DFT results

Formula  Symmetry  Functional  Remark  Result
MgAl2Se4  P-42m  PBEsol  doubtful  hole mass (harmonic mean over directions) 0.844 m_e
Sc2InAlN4  Cmmm  r²SCAN  -  hole mass (harmonic mean over directions) 0.348 m_e; shear modulus (Hill average) 149.3 GPa; Young's modulus (Hill average) 363.2 GPa; Poisson's ratio (Hill average) 0.217; longitudinal speed of sound in a polycrystal 8.718 km/s
HgAlSI  P3m1  vdW-DF3-opt2  -  hole mass (harmonic mean over directions) 0.544 m_e
LiAlS2  P-4m2  GAM  doubtful  hole mass (harmonic mean over directions) 1.384 m_e
Mg4Se3O5  R3  LDA  -  hole mass (harmonic mean over directions) 1.600 m_e
Pb2CdS3  P-3m1  r²SCAN  -  hole mass (harmonic mean over directions) 0.454 m_e
SrSc2S4  I422  r2SCAN+D3(BJ)-ATM  -  hole mass (harmonic mean over directions) 1.182 m_e
RbYIn2Cl6  R3  r²SCAN  -  hole mass (harmonic mean over directions) 4.538 m_e; elastic constant C11 22.75 GPa; elastic constant C12 21.91 GPa; elastic constant C13 9.59 GPa; elastic constant C33 7.52 GPa
Ga5P4Sb  I-4m2  PBEsol  -  hole mass (harmonic mean over directions) 0.171 m_e; shear modulus (Hill average) 46.40 GPa; Young's modulus (Hill average) 115.7 GPa; elastic constant C11 148.5 GPa; elastic constant C12 26.68 GPa
NaVCl6  R-3  BEEF-vdW  doubtful  hole mass (harmonic mean over directions) 3.950 m_e
Sr2Y2NaAgSe6  Amm2  MVS  -  hole mass (harmonic mean over directions) 0.619 m_e
InAl2GaTeSe3  Cm  HSE06+D3(BJ)  -  hole mass (harmonic mean over directions) 0.333 m_e; shear modulus (Hill average) 19.16 GPa; Young's modulus (Hill average) 48.05 GPa; highest zone-centre vibration of the computed cell 388.9 cm⁻¹; energy of mixing from InGa3TeSe3 and InAl3TeSe3 in the Cm structure -11.99 meV/atom; Poisson's ratio (Hill average) 0.254
Cs3SO4F  P-43m  PBEsol  doubtful  hole mass (harmonic mean over directions) 2.564 m_e
Ca4BiTe2Cl  I4/mmm  PBEsol  doubtful  hole mass (harmonic mean over directions) 0.456 m_e
Al4PAs3  P-4m2  LDA  -  hole mass (harmonic mean over directions) 0.254 m_e
Be2Zn2SeS3  Cm  PBEsol  -  hole mass (harmonic mean over directions) 0.404 m_e; shear modulus (Hill average) 45.14 GPa; Young's modulus (Hill average) 114.6 GPa; highest zone-centre vibration of the computed cell 568.8 cm⁻¹; energy of mixing from BeZnSe2 and BeZnS2 in the Cm structure 5.062 meV/atom; Poisson's ratio (Hill average) 0.270
Li2SiSe3  Imm2  AM05  -  hole mass (harmonic mean over directions) 0.867 m_e
NaRb2TlI6  R-3  r2SCAN+rVV10  doubtful  hole mass (harmonic mean over directions) 1.303 m_e
AlCdInO4  R3m  r²SCAN  -  hole mass (harmonic mean over directions) 2.714 m_e
CsTlO2  R3m  r²SCAN  -  hole mass (harmonic mean over directions) 1.705 m_e
Cu3ScIn2O6  C2/m  r²SCAN  doubtful: two programs disagree under PBEsol  hole mass (harmonic mean over directions) 2.941 m_e
PbCd4Se5  Imm2  PBEsol  -  hole mass (harmonic mean over directions) 2.316 m_e
RbNaBr2  R-3m  LDA  -  hole mass (harmonic mean over directions) 1.018 m_e; shear modulus (Hill average) 10.04 GPa; Young's modulus (Hill average) 26.09 GPa; elastic constant C11 31.58 GPa; elastic constant C12 13.29 GPa
RbMgSb  P4/nmm  PBEsol  -  hole mass (harmonic mean over directions) 0.478 m_e; shear modulus (Hill average) 13.92 GPa; Young's modulus (Hill average) 34.58 GPa; elastic constant C11 52.36 GPa; elastic constant C12 7.73 GPa